DFT results

Hf4ZrN4 (I4/m) by r2SCAN → K$_{0}$ 238 GPa
Hg7S2Se2Te3 (R3m) by Stillinger-Weber (force field) → K$_{0}$ 49 GPa
Sc4ZrZn5 (P4/mmm) by PET-OMAD-S (machine-learned potential) → K$_{0}$ 81 GPa
Ni7Ag2 (P-62m) by EAM (force field) → K$_{0}$ 129 GPa
CdInAlSe$_{4}$ (I-4) by SevenNet-0 (machine-learned potential) → K$_{0}$ 24 GPa
Cu$_{2}$InGaSe$_{2}$Te$_{2}$ (C2) by PBEsol → K$_{0}$ 60 GPa
ScOs$_{2}$ (Fd-3m), on the lattice of NpOs2 by MACE-MPA-0 (machine-learned potential) → K$_{0}$ 201 GPa
MgBe3SeTe3 (R3m) by PBEsol → K$_{0}$ 56 GPa